Calculated properties

Q: What does r²SCAN give for Ni5Pd (space group P-62m, #189) (remark: doubtful: it includes the strain energy of another functional's geometry)?
A: The formation energy is 0.1 eV per atom.

Task: estimate the r²SCAN result for Y2CrCo2Al (space group C2/m) (remark: doubtful: it includes the strain energy of another functional's geometry).
Answer: formation energy -0.1 eV per atom